With DFT-r2SCAN, we obtain for Pd3AsS5 in P212121 a calculated band gap of 0.00 eV.
With DFT-HSE06, we obtain for AuAlS2 in Pna2_1, orthorhombic a calculated band gap of 3.47 eV.